an extra Co atom in amorphous Si4O5N2, charge +2, Fermi level at mid-gap, mean over cells' lowest sites by r2SCAN (remark: not checked against measurements; a learned potential made the glass) -> solution energy with bulk cobalt as the reference state 3.45 eV, solution energy relative to an isolated Co atom -1.17 eV
an extra Y atom in hydrogenated amorphous silicon carbide (SiC:H) with 42% H, charge 0, mean over cells' lowest sites by HSE06 on r²SCAN geometries (remark: not checked against measurements; the glass is a bond-switching model; charge or spin leaves the guest in some cells) -> solution energy relative to an isolated Y atom -3.05 eV
excess Ir atom in non-crystalline Sc₂O₃, charge state +3, E_F at midgap, averaged over the lowest-energy site of each cell by r²SCAN+rVV10 on r²SCAN geometries (remark: not checked against measurements; a learned potential made the glass) -> solution energy with bulk iridium as the reference state 3.46 eV, solution energy relative to an isolated Ir atom -4.12 eV
IrSi [Pnma, No. 62], Fe interstitial by PBEsol on r²SCAN geometries (remark: not checked against measurements) -> E_sol(Fe) vs. bulk Fe 1.19 eV
extra Sn atom in amorphous SiO₂ with one OH group per six Si, charge state +1, E_F at midgap, averaged over the lowest-energy site of each cell by r2SCAN (remark: not checked against measurements; the glass is a bond-switching model) -> solution energy with bulk tin as the reference state 1.71 eV, solution energy relative to an isolated Sn atom -1.42 eV
Mo₃Si [Pm-3n, No. 223], one Br atom captured by the Si monovacancy, vacancy creation plus Br insertion beside 12 Mo, HBr dissociating to supply Br and give off H₂, removed Si at the pure element's chemical potential by r²SCAN+rVV10 on rescaled r²SCAN geometries (remark: not checked against measurements) -> solution energy E_sol excluding zero-point energy 5.96 eV, energy of solution corrected for zero-point vibrations using r2SCAN frequencies 5.95 eV
an extra Rh atom in amorphous CaMgSi2O6, charge +1, Fermi level at mid-gap, mean over cells' lowest sites by r2SCAN (remark: not checked against measurements; a learned potential made the glass) -> solution energy with bulk rhodium as the reference state 2.66 eV, solution energy relative to an isolated Rh atom -2.75 eV
La₂Si₂O₇ in the amorphous state, one Ne atom, lowest-energy interstitial site of one cell, centre 2.6 Å from the nearest pristine host atom, shortest contact with the host Ne···O 2.61 Å by PBE0-D3(BJ) on r²SCAN+rVV10 geometries (remark: not checked against measurements; a learned potential made the glass; bonds of the glass change; counted from a lower form of the glass; a structure isn't fully relaxed) -> gas insertion energy E_ins (w.r.t. the free gas, negative for binding) 0.18 eV